Calculated properties

compound	space group	functional	result
La2YSb3	C2/m, monoclinic	r2SCAN+rVV10	distance between the nearest yttrium and antimony atoms 3.14 angstrom; distance between the nearest lanthanum and antimony atoms 3.21 angstrom
MgRhSn4	I4/mcm, tetragonal	DFT-r2SCAN	lightness in the CIE L*a*b* color space 83; a* value 1; b* value 2; CIELAB chroma 2